{"compound": "hydroxylated monoclinic HfO2(-111), with 2.3 terminal OH, 2.3 bridging OH and 2.3 H2O per nm²", "system": "recoil ejection of H2O from the surface, whole H2O group kicked along the outward surface normal, 1 O–Hf bond to the surface, group's O atom 0.25 Å below the topmost atom, 1.31 nm² cell, 0 K", "method": "r2SCAN molecular dynamics", "remark": "not checked against measurements; may be off, as the trajectory didn't conserve energy well; the threshold for a recoil of one of its atoms alone could be quite different", "threshold recoil energy [eV]": 1.53, "ratio of the threshold recoil energy to the frozen-atom removal energy": 0.92}
{"compound": "indium gallium oxide (amorphous, 2 In per 1 Ga)", "system": "O atom (bonded to 3 In and 1 Ga; 3.09 Å from the defect) (the higher in shift of 2 such) at an O vacancy holding one H (charge +1; as H on metal; the missing O was bonded to 2 In and 1 Ga; nearest metals Ga at 1.9 Å, In at 2.1 Å, In at 2.7 Å, In at 3.3 Å and In at 3.5 Å)", "method": "r²SCAN", "remark": "not checked against measurements; a learned potential made the glass; without the cell's charged background, about 0.2 eV higher per unit of positive charge; with the core hole its sign may differ", "initial-state O 1s binding-energy shift (relative to its element's mean in the defect-free film) [eV]": 0.25, "initial-state O 1s binding-energy shift (relative to the same atom without the defect) [eV]": 0.03}
{"compound": "gallium zinc oxide (amorphous, 1 Ga per 1 Zn)", "system": "O atom (bonded to 2 Ga and 2 Zn at 1.89 to 2.13 Å), defect-free, melt-quenched sample 6", "method": "LAK on r2SCAN geometries", "remark": "such values missed their lab check; a learned potential made the glass", "quadrupole coupling C_Q of ¹⁷O [MHz]": 2.50}
{"compound": "α-cristobalite SiO2(101) with a single-silanol density of 4.9 nm⁻²", "system": "reaction O-Ti(C5H5)(NMe2)2* + H2O → O-Ti(C5H5)(NMe2)(OH)* + HNMe2 (co-reactant's ligand exchange; following O-H* + TiCp(NMe2)3 → O-Ti(C5H5)(NMe2)2* + HNMe2; the grafted Ti is bonded to one O of the surface), periodic cell with a 1.63 nm² cross section", "method": "HSE06-D3(BJ)//r2SCAN+rVV10", "remark": "not checked against measurements", "adsorption energy before reaction (negative if bound) [eV]": -0.77, "reaction energy (from the separated reactants to the separated products) [eV]": -0.57, "reaction energy (from the separated reactants to the adsorbed products, before desorption) [eV]": -0.42, "desorption energy of the gaseous product [eV]": -0.14}
{"compound": "the reaction CH3OH* → CH3O* + H* on Rh(211) precovered with 2.8 CH2CHCH2 per nm²", "system": "1.07 nm² cell", "method": "r2SCAN+rVV10//rev-vdW-DF2", "remark": "the same calculation in rev-vdW-DF2 missed its lab check on clean surfaces' barriers; the slab's lower magnetic state isn't used", "activation barrier from the adsorbed reactant [eV]": 0.74, "reverse activation barrier from the separately adsorbed products [eV]": 1.07, "energy of the transition state less that on the clean surface, both relative to the gas [eV]": 0.39}
{"compound": "hydroxylated monoclinic ZrO2(-111) surface (4.5 bridging OH/nm²)", "system": "surface Zr atom (bonded to 6 O, and to C of the adsorbate; 1.6 Å below the adsorbate-free surface's top heavy atom) beside intact adsorbed Pt(MeCp)Me3, at a coverage of 0.75/nm²", "method": "r2SCAN on r2SCAN+rVV10 geometries", "Bader charge of Zr (ground state) [e]": 2.62, "Bader charge of Zr (with the core hole, counting its charge) [e]": 2.65}
{"compound": "hexagonal La2O3", "space_group": "P-3m1, no. 164", "system": "defect pair of lanthanum-site hafnium and oxygen-site nitrogen, most stable configuration of each charge state", "method": "r²SCAN", "remark": "the supercell may bias an open shell's anisotropy; not checked against measurements", "lowest principal value of the elastic dipole (positive if it expands the crystal) (charge -1, Fermi level at the valence band top) [eV]": -5.3, "middle principal value of the elastic dipole (positive if it expands the crystal) (charge -1, Fermi level at the valence band top) [eV]": -0.9, "highest principal value of the elastic dipole (positive if it expands the crystal) (charge -1, Fermi level at the valence band top) [eV]": 1.9}
{"compound": "ordered Hf0.5Zr0.5O2", "space_group": "P-1, no. 2", "system": "zirconium-site iron, chemically ordered alloy", "method": "HSE06", "remark": "less sure for a partly filled d or f shell; the host's gap may be too narrow; this method missed its lab check", "transition level above valence band (-1/-2) [eV]": 3.47, "transition level below conduction band (-1/-2) [eV]": 1.97}
{"compound": "AlN(10-10) surface with every topmost Al capped by one OH and every topmost N by one H", "system": "F atom (in F6W; bonded to W; one of 4 alike) of reacted WF6 (turned into F6OW (with O from the slab, on Al)), at a coverage of 1.08/nm²", "method": "r2SCAN ΔSCF on r2SCAN+rVV10 geometries", "remark": "not checked against measurements; the surface is metastable, as it has a lower form; other products may be lower", "core-level F 1s binding-energy shift (relative to F bonded to W in gaseous WF6) [eV]": -2.97, "initial-state part of the F 1s shift (relative to F bonded to W in gaseous WF6) [eV]": -1.92, "final-state (screening) part of the F 1s shift (relative to F bonded to W in gaseous WF6) [eV]": -1.05}
{"compound": "amorphous oxide with a metal composition of In:Ga:Zn = 10:1:1", "system": "Ga atom (bonded to 5 O; 1.35 Å from the defect) at an O vacancy (charge +2; the missing O was bonded to 2 In and 1 Ga; nearest metals Ga at 1.3 Å, In at 2.4 Å, In at 2.5 Å, Zn at 2.9 Å and In at 3.3 Å)", "method": "r²SCAN", "remark": "such values missed their lab check; a learned potential made the glass; includes a lasting rearrangement of the glass", "quadrupole coupling C_Q of ⁷¹Ga [MHz]": -19.5, "field-gradient asymmetry η": 0.81}
{"compound": "Ru vacancy in a stack of amorphous Al2O3 between Ru(0001) electrodes", "system": "in the electrode, 4.2 Å from interface 1, coordinated by 12 Ru, 10.5×10¹³ cm⁻²", "method": "HSE06", "remark": "one site in one model; run without spin; a hybrid's energy for a metal is a doubtful reference; not checked against measurements", "formation energy at the electrode's Fermi level (against hcp Ru) [eV]": 3.06}
{"compound": "β-Si3N4(10-10) with 4.5 NH2 and 4.5 NH per nm², after replacing 3.0 NH2 per nm² by Cl", "system": "reaction NH2(surface) + 1/2 Cl2(g) → Cl(surface) + 1/2 N2(g) + H2(g), lateral cell area of 1.32 nm²", "method": "r2SCAN+rVV10", "remark": "not checked against measurements", "mean reaction energy (from zero up to this coverage) [eV]": -0.20}
{"compound": "C dangling bond back-bonded to three Si atoms near the Al2O3/4H-SiC(0001) interface", "system": "0.9 Å into the 4H-SiC from interface 2, the C face, (000-1), of 4H-SiC against Al2O3, total charge 0, reaction: C-H → bare C + H in a nearby bond", "method": "RPBE", "remark": "one path at one site in one model; may include a change elsewhere in the stack; the same calculation in HSE06 missed its lab check", "forward barrier [eV]": 2.94, "reverse barrier [eV]": 0.64, "reaction energy (final less initial state) [eV]": 2.30}
{"compound": "ZrCp(NMe2)3 adsorbed on amorphous Al2O3 with 7.2 F per nm²", "system": "coverage 0.45 × 10¹⁴ cm⁻², molecular state", "method": "r2SCAN+rVV10", "remark": "one small patch, and a learned potential made the glass; the surface is metastable, as it has a lower form; a bond of the surface opens", "net Bader charge on the adsorbate [e]": 0.10, "vacuum level shift on adsorption [eV]": -1.08}
{"compound": "Al-site-doped AlAs (F-43m) with 6.8×10²⁰ Ge atoms per cm³ (3.12% of that sublattice)", "system": "regularly spaced neutral dopants, constrained to the pristine r2SCAN cell, no SO coupling", "method": "TASK on r2SCAN geometries", "remark": "not checked against measurements; other states lie between the host-like edges", "calculated change in the band gap on doping (between the host-like band edges) [eV]": -0.012}
{"compound": "gas-phase reaction between Ta(CH3)3Cl2 and SiCl2 yielding the insertion product Ta(SiCl2CH3)(CH3)2Cl2", "method": "ωB97M-V on a saddle from the learned potential OrbMol-v2", "remark": "not checked against measurements; DFT didn't confirm this saddle", "transition-state electronic energy relative to the separated reactants (singlet path) [kJ/mol]": -14.0}